compound	space group	system	theory	result
CdAlGaSe3Te	P1, no. 1	+1.5% biaxial strain in the (100) plane	DFT (r2SCAN)	longest Ga–neighbour distance in the first coordination sphere 2.619 Å; strain perpendicular to the (100) plane -1.171 %
ordered Al0.75Ga0.25O	P1, no. 1	+1.2% uniaxial strain along [001]	DFT (r2SCAN)	longest Ga–neighbour distance in the first coordination sphere 1.945 Å; average transverse strain -0.393 %
AlInGaBAs4	Pm, no. 6	at 3 GPa	hybrid DFT (HSE06)	longest Ga–neighbour distance in the first coordination sphere 2.498 Å; (V − V0)/V0 -3.520 %
ordered AgGaS0.5Se1.5	C2, no. 5	+0.8% biaxial strain in the (001) plane	hybrid DFT (HSE06)	longest Ga–neighbour distance in the first coordination sphere 2.427 Å; strain perpendicular to the (001) plane -0.877 %